Calculated properties

crystal  symmetry  system  theory  remark  result
Hf<sub>2</sub>WS<sub>2</sub>Se<sub>4</sub>  Cm  -  rev-vdW-DF2  -  N(E) within ~0.2 eV of E<sub>F</sub> 0.501 states/eV per atom
Co<sub>2</sub>Ag<sub>2</sub>Cu  I4mm  -  r²SCAN  doubtful: it relaxed to a cell whose proportions differ from the given one's by over 8%  N(E) within ~0.2 eV of E<sub>F</sub> 0.457 states/eV per atom; spin polarization near E<sub>F</sub> -43.52 %; maximum atom-resolved spin moment 2.004 Bohr magnetons
Cu<sub>5</sub>AgSe  P4/mmm  -  optB88-vdW  -  N(E) within ~0.2 eV of E<sub>F</sub> 0.368 states/eV per atom
PtAu5  P-62m  -  PBEsol  -  N(E) within ~0.2 eV of E<sub>F</sub> 0.339 states/eV per atom
Ru3Pt2Ni  C2/m  -  r²SCAN  -  N(E) within ~0.2 eV of E<sub>F</sub> 1.189 states/eV per atom; G<sub>Hill</sub> 154.2 GPa; E<sub>VRH</sub> 393.5 GPa; Poisson's ratio (Voigt–Reuss–Hill average) 0.276; aggregate compressional wave velocity V<sub>P</sub> 5.718 km/s; transverse wave speed c<sub>T</sub> in a polycrystalline solid 3.182 km/s
Ti<sub>5</sub>Ru<sub>3</sub>  P4/mmm  -  SCAN  -  N(E) within ~0.2 eV of E<sub>F</sub> 0.722 states/eV per atom
WHf<sub>2</sub>SSe<sub>5</sub>  Cm  in the unit cell of VHf<sub>2</sub>SSe<sub>5</sub>  LDA  -  N(E) within ~0.2 eV of E<sub>F</sub> 0.507 states/eV per atom
h-TiAl<sub>2</sub>  -  [001], [010] shear strain component = +4.5%  v2-sregTM  -  N(E) within ~0.2 eV of E<sub>F</sub> 0.439 states/eV per atom